Calculated properties

## rhombohedral antimony sulfide (R-3m)
r2SCAN+D4 results
exfoliation energy: 15.2 meV/Å²
exfoliation energy without the dispersion term: 3.61 meV/Å²

## hexagonal Ta2MoS6 (P63/m)
r2SCAN+rVV10 results
exfoliation energy: 23.5 meV/Å²
exfoliation energy without the dispersion term: 4.44 meV/Å²

## trigonal PrIrI (P-3m1)
r2SCAN+D4 results
exfoliation energy: 10.5 meV/Å²
exfoliation energy without the dispersion term: 2.4 meV/Å²

## trigonal Ta2NiS4 (P-3m1)
r2SCAN+rVV10 results
exfoliation energy: 25.1 meV/Å²
exfoliation energy without the dispersion term: 4 meV/Å²

## rhombohedral La2I2Cl (R-3m)
r2SCAN+rVV10 results
exfoliation energy: 14.12 meV/Å²

## orthorhombic ordered GeSe0.5S0.5 (Pmc21)
r2SCAN+D4 results
exfoliation energy: 27.1 meV/Å²
exfoliation energy without the dispersion term: 13.29 meV/Å²

## rhombohedral MnGe2Te4 (R-3m)
r2SCAN+U+rVV10 results
exfoliation energy: 21.5 meV/Å²
exfoliation energy without the dispersion term: 6 meV/Å²

## rhombohedral TmBiTe3 (R-3m)
r2SCAN+U+rVV10 results
exfoliation energy: 17.1 meV/Å²
exfoliation energy without the dispersion term: 3.55 meV/Å²

## orthorhombic CrOF (Pmmn)
r2SCAN+U+rVV10 results
exfoliation energy: 26.66 meV/Å²

## rhombohedral Sn5Te6 (R-3m)
r2SCAN+rVV10 results
exfoliation energy: 21.3 meV/Å²
exfoliation energy without the dispersion term: 6.52 meV/Å²

## 1T-ZrTe2 (P-3m1)
r2SCAN+rVV10 results
exfoliation energy: 21.3 meV/Å²
exfoliation energy without the dispersion term: 5.5 meV/Å²

## hexagonal Sb2Si3O9 (P63/m)
r2SCAN+rVV10 results
exfoliation energy: 45.8 meV/Å²

## triclinic thallium carbodiimide (P-1)
r2SCAN+rVV10 results
exfoliation energy: 21.2 meV/Å²

## monoclinic niobium ditelluride (C2/m)
r2SCAN+D4 results
exfoliation energy: 23.72 meV/Å²

## monoclinic germanium ditelluride (P21/c)
r2SCAN+rVV10 results
exfoliation energy: 14.5 meV/Å²

## GeNbTe6 (Pm)
r2SCAN+D4 results
exfoliation energy: 26.3 meV/Å²
exfoliation energy without the dispersion term: 13.18 meV/Å²

## m-tantalum trisulfide
r2SCAN+rVV10 results
exfoliation energy: 23.9 meV/Å²
exfoliation energy without the dispersion term: 4.97 meV/Å²

## tetragonal beryllium telluride (P4/nmm)
r2SCAN+rVV10 results
exfoliation energy: 15.5 meV/Å²
exfoliation energy without the dispersion term: 2.8 meV/Å²

## rhombohedral GaTaO3 (R-3)
r2SCAN+rVV10 results
exfoliation energy: 16.49 meV/Å²

## 1T-TiS2 (P-3m1)
r2SCAN+rVV10 results
exfoliation energy: 21.7 meV/Å²

## monoclinic FeNbSe3 (P21/m)
r2SCAN+rVV10 results
exfoliation energy: 20.8 meV/Å²
exfoliation energy without the dispersion term: 4.54 meV/Å²

## 1T-titanium diselenide (P-3m1)
r2SCAN+D4 results
exfoliation energy: 17.6 meV/Å²
exfoliation energy without the dispersion term: 5.74 meV/Å²

## GdSI (Pmmn)
r2SCAN+rVV10 results
exfoliation energy: 11.6 meV/Å²

## tetradymite (Bi2Te2S) (R-3m)
vdW-DF-cx results
exfoliation energy: 22.0 meV/Å²
depth of a free layer's highest filled level below the vacuum's: 5.491 eV
net moment of a free layer: 0 μB per nm²
theoretical excess of a free layer's least direct gap over its band gap: 0.26 eV
theoretical excess of a free layer's band gap over the crystal's: 0.77 eV

## monoclinic FeTa2S6 (Cm)
r2SCAN+rVV10 results
exfoliation energy: 21.97 meV/Å²

## orthorhombic ordered BiTe0.5S2.5 (Cmcm)
r2SCAN+rVV10 results
exfoliation energy: 25.0 meV/Å²
exfoliation energy without the dispersion term: 13.82 meV/Å²

## monoclinic Ta7S12 (C2/m)
r2SCAN+rVV10 results
exfoliation energy: 27.09 meV/Å²

## monoclinic GeSi2As3 (C2/m)
r2SCAN+D4 results
exfoliation energy: 15.1 meV/Å²
exfoliation energy without the dispersion term: 3.65 meV/Å²

## monoclinic Ta2ReS6 (Cm)
optB86b-vdW results
exfoliation energy: 27.6 meV/Å²

## monoclinic LiScBr4 (P2/c)
r2SCAN+rVV10 results
exfoliation energy: 11.8 meV/Å²

## rhombohedral Sn3Te4 (R-3m)
r2SCAN+rVV10 results
exfoliation energy: 21.5 meV/Å²
exfoliation energy without the dispersion term: 6.89 meV/Å²

## hexagonal gallium(II) telluride
r2SCAN+D3 results
exfoliation energy: 15.5 meV/Å²